formula & space group & functional & remark & result & expt. \\
\hline
SrBiNiTaO6 & Pc & DFT-HSE06 & - & max. atomic moment 1.73 μB; spontaneous magnetization 0.00 T; FM stabilisation energy against the most favourable competing order -4.2 meV per magnetic atom & - \\
ilmenite-type NiMnO3 & R-3 & r²SCAN+rVV10 & - & max. atomic moment 2.42 μB; spontaneous magnetization 0.25 T; FM stabilisation energy against the most favourable competing order -118 meV per magnetic atom & ordered moment = 2.2 μB (for Mn, neutron diffraction), saturation magnetisation = 0.126 T (ilmenite, 298 K) \\
Sr2BiFeSb2O12 & P312 & DFT-r2SCAN & - & max. atomic moment 2.33 μB; spontaneous magnetization 0.00 T; FM stabilisation energy against the most favourable competing order -6 meV per magnetic atom & - \\
KBa2As & Cmcm & r²SCAN+rVV10 & - & max. atomic moment 0.06 μB; spontaneous magnetization 0.00 T; absolute value of the spin polarization at EF 0.00 %; FM stabilisation energy against the most favourable competing order -6.4 meV per magnetic atom & - \\
Ni5Pd7 & C2/m & DFT-r2SCAN & - & max. atomic moment 1.09 μB; spontaneous magnetization 0.49 T; absolute value of the spin polarization at EF 67 %; FM stabilisation energy against the most favourable competing order 22 meV per magnetic atom & - \\
Na3AuRu4O12 & R3 & DFT-r2SCAN & - & max. atomic moment 1.40 μB; spontaneous magnetization 0.00 T; FM stabilisation energy against the most favourable competing order -173.7 meV per magnetic atom & - \\
Sr5GdMg6O12 & P21/m & DFT-r2SCAN & - & max. atomic moment 7.02 μB; spontaneous magnetization 0.00 T; FM stabilisation energy against the most favourable competing order -12 meV per magnetic atom & - \\
Rb12HgU5Br36 & P-1 & r²SCAN+U & the magnetic order is undecided & max. atomic moment 1.95 μB; spontaneous magnetization 0.05 T; FM stabilisation energy against the most favourable competing order 0.0 meV per magnetic atom & - \\
Ti4Os7IrSi4 & P-43m & DFT-r2SCAN & - & max. atomic moment 0.29 μB; spontaneous magnetization 0.03 T; absolute value of the spin polarization at EF 69 %; FM stabilisation energy against the most favourable competing order 9 meV per magnetic atom & - \\
CoNi9 & P21 & DFT-r2SCAN & - & max. atomic moment 2.06 μB; absolute value of the spin polarization at EF 73 % & - \\
Cs4Ta3Ni3As6 & C222 & r²SCAN+rVV10 & the magnetic order is undecided & max. atomic moment 0.17 μB; spontaneous magnetization 0.00 T; absolute value of the spin polarization at EF 12 %; FM stabilisation energy against the most favourable competing order -2 meV per magnetic atom & - \\
Ni9BC4N & P3m1 & DFT-r2SCAN & the magnetic order is undecided & max. atomic moment 0.89 μB; spontaneous magnetization 0.54 T; absolute value of the spin polarization at EF 69 %; FM stabilisation energy against the most favourable competing order 0.0 meV per magnetic atom & - \\